Computed values

Q: What does r2SCAN+rVV10 give for the reaction [C2H6N]* + WF6 → F* + [C2H6N]WF5 at a full inhibitor layer of bis(dimethylamino)dimethylsilane (bound by SiMe2(NMe2)2 → SiC4H12N* + C2H6N*; 1.3 per nm²) on clean W(110) surface (1.48 nm² cell) (remark: not checked against measurements; other bonds change too)?
A: The E(adsorbed products) − E(separated reactants) is -1.34 eV and the ΔE, separated reactants → separated products is 0.37 eV.

Q: What does HSE06-D3(BJ)//r2SCAN+rVV10 give for the reaction Mo(NtBu)2(NMe2)2 → MoC12H30N4(H)* (in which the surface's Si-H bond parts, with what it took from the surface in brackets; Mo(NtBu)2(NMe2)2 = bis(tert-butylimido)bis(dimethylamido)molybdenum) on Si(100)-(2×1), with one H on each dimer atom (2.36 nm² cell) (remark: not checked against measurements)?
A: The E(adsorbed products) − E(separated reactants) is -0.67 eV.

Q: What does rev-vdW-DF2//r2SCAN+rVV10 give for the reaction Ru(EtCp)* + H2 → RuH* + EtCpH on amorphous WO3 with 4.1 OH per nm² (a model of tungsten's native oxide), carrying the product of O-H* + Ru(EtCp)(NC4H4) → O-Ru(EtCp)* + pyrrole (1.46 nm² cell) (remark: not checked against measurements; a structure isn't fully relaxed; one patch of a glass that a learned potential made; the reference surface relaxed to a lower form)?
A: The ΔE, separated reactants → separated products is 3.68 eV and the gaseous product desorption energy is 3.39 eV.

Q: What does optB88-vdW//r2SCAN+rVV10 give for the reaction O-H* + MoO2Cl2 → O-MoO2Cl* + HCl at a full inhibitor layer of pyridine (bound by pyridine → C5H4N* + H*; 2.0 per nm²), less one molecule per cell, on Mo native oxide, modeled as a-MoO₃ with 4.1 OH/nm² (1.46 nm² cell) (remark: not checked against measurements; a structure isn't fully relaxed; one patch of a glass that a learned potential made)?
A: The E(adsorbed products) − E(separated reactants) is -1.28 eV.

Task: estimate the optB88-vdW//r2SCAN+rVV10 result for the reaction [C4H9O3Si]H* + RuO4 → [C4H9O3Si]RuO3(OH)* at a full inhibitor layer of butyltrihydroxysilane (bound by Si(nBu)(OH)3 → SiC4H11O3* + ½ H2; 5.1 per nm²), less one molecule per cell, on clean Ru(0001) surface (1.57 nm² cell) (remark: not checked against measurements; other bonds change too; the reference layer relaxed to a lower form).
Answer: E(adsorbed products) − E(separated reactants) -4.04 eV

Q: What does optB88-vdW//r2SCAN+rVV10 give for the reaction [C6H6N]* + Ru(tmm)(CO)3 → [C6H6N]Ru(tmm)(CO)2* + CO (Ru(tmm)(CO)3 = tricarbonyl(trimethylenemethane)ruthenium) at a full inhibitor layer of aniline (bound by aniline → C6H6N* + H*; 2.7 per nm²), less one molecule per cell, on adsorbate-free amorphous Al₂O₃ (1.11 nm² cell) (remark: not checked against measurements; one patch of a glass that a learned potential made)?
A: The E(adsorbed products) − E(separated reactants) is 0.64 eV and the ΔE, separated reactants → separated products is 1.10 eV.

Task: estimate the optB88-vdW//r2SCAN+rVV10 result for the reaction O-H* + GaCl3 → O-GaCl2* + HCl on amorphous HfO2 with 6.7 OH per nm² (1.19 nm² cell) (remark: not checked against measurements; one patch of a glass that a learned potential made).
Answer: ΔE, separated reactants → separated products -0.75 eV

Q: What does r2SCAN+rVV10 give for the reaction Mo(PhEt)2 → C16H19Mo* + H* (by C-H scission, on the surface's metal atoms; Mo(PhEt)2 = bis(ethylbenzene)molybdenum) on bare cubic TaN(100), distorted (1.54 nm² cell) (remark: not checked against measurements; a structure isn't fully relaxed; the ideal slab's distortion is peculiar to this cell)?
A: The E(adsorbed products) − E(separated reactants) is -2.67 eV.